Simulation summary

* hexagonal NSiTi2 (P63/mmc, hexagonal), compare: mixture: LDA against the same mixture relaxed again E(compound) − E(competing-phase mixture) in DFT-LDA 13 meV per atom
* rhombohedral AlFe8 (R-3, rhombohedral): r2SCAN meta-GGA maximum local magnetic moment 2.76 μB, volume magnetization μ_0M 2.20 T, magnitude of the spin polarisation of the Fermi-level density of states 34 %, E(lowest non-FM order) − E(FM) 253 meV per magnetic atom